Calculated properties

With TASK, we obtain for near-interface N_O in an a-Al2O3/a-InGaZn4O7 stack (a-Al2O3 side of interface 1, d = 0.3 Å) (remark: one site in one model; a metastable level in HSE06; the glass itself may hold the carrier; includes a wider rearrangement of the stack; the same calculation in HSE06 missed its lab check) an E_t − E_v (+4/+3), a-InGaZn4O7 of 0.28 eV, an E_t − E_v (+1/0), a-InGaZn4O7 of 0.23 eV and an E_t − E_v (0/-1), a-InGaZn4O7 of 0.40 eV.